Computed values

Q: What does HISS give for Fe3CuBi4Te4 in No. 6 (remark: not the ground state)?
A: The total magnetic moment per atom is 0.8 μB/atom.

Q: What does r2SCAN+rVV10+SOC give for a 2D form of chromium sulfide chloride?
A: The total magnetic moment per atom is 1.0 μB/atom.

Q: What does PBEsol give for CrRu2Ga2 in I4/mmm?
A: The total magnetic moment per atom is 0.4 μB/atom.

Task: estimate the r2SCAN result for Fe3Co3Pt2 in Pmm2 (1 + 1 superlattice).
Answer: total magnetic moment per atom 1.8 μB/atom

Task: estimate the r2SCAN result for FeReAu2Ga4 in No. 25 (superlattice period 1 + 1).
Answer: total magnetic moment per atom 0.3 μB/atom

Task: estimate the PBEsol result for Fe2CoNi2Ir7 in No. 35 (superlattice period 2 + 2).
Answer: total magnetic moment per atom 0.4 μB/atom

Task: estimate the PBEsol result for Ti2ZnCdMg4 in No. 123 (superlattice period 1 + 1) (remark: not the ground state; doubtful).
Answer: total magnetic moment per atom 0.0 μB/atom

Task: estimate the TM result for FeCoPd3 in No. 160.
Answer: total magnetic moment per atom 1.2 μB/atom